Simulation summary

formula  system  functional  remark  d_min(Rh-Rh) in the cluster [Å]  closest contact with a surface N atom [Å]  net atomic charge summed over the cluster, Bader method [e]  net spin magnetisation of the cluster by Hirshfeld partitioning [μ_B]  cluster–support adhesion energy, E_adh (gas-phase cluster fixed in the adsorbed geometry as reference, positive for binding) [eV]
4-atom Rh cluster on the TiN(111) surface terminated with a monolayer of NH substituting for the next N layer  lowest-energy 3D or upright configuration  r2SCAN+rVV10  an idealized termination  2.41  2.12  0.04  0.0  3.14